With SOGGA, we obtain for Au4 Mg2 Sn1 in C2/m a density of states within about 0.4 eV of the Fermi level of 0.305 states/eV per atom.

With GGA-PBEsol, we obtain for Al1 C1 Sc2 Zr1 in P4/mmm a density of states within about 0.4 eV of the Fermi level of 0.399 states/eV per atom.

With TM, we obtain for TaNb3Se8 in R3m (remark: doubtful: the cells may differ in a second way, such as a distortion that only some of them made, so their differences needn't come from the stated change) a density of states within about 0.4 eV of the Fermi level of 0.677 states/eV per atom.

With r²SCAN, we obtain for Cu4 Ge4 U3 in C2/m a density of states within about 0.4 eV of the Fermi level of 0.743 states/eV per atom, a spin polarisation near the Fermi level of 73.53 % and a largest spin moment on one atom of 2.402 μB.

Calculations on Ag2 Cr1 Cs2 Te4 in C2/m with HSE yield a density of states within about 0.4 eV of the Fermi level of 0.310 states/eV per atom, a spin polarisation near the Fermi level of 16.62 % and a largest spin moment on one atom of 3.539 μB.

Calculations on the point defect Vac<sub>Ti</sub><sup>0</sup> in Al4 Co1 Ti1 in Amm2 (36-atom cell) with r²SCAN+rVV10 yield a density of states within about 0.4 eV of the Fermi level of 0.498 states/eV per atom.

Calculations on a neutral H interstitial in Ca2Pd3Au in R-3m (24-atom cell) with r²SCAN+rVV10+SOC yield a density of states within about 0.4 eV of the Fermi level of 0.398 states/eV per atom.

Calculations on Al7 Ga6 Si1 Sr2 in Immm (close pair) with GGA-PBEsol yield a density of states within about 0.4 eV of the Fermi level of 0.309 states/eV per atom and an interaction energy of the pair (negative for attraction) of 0.201 eV.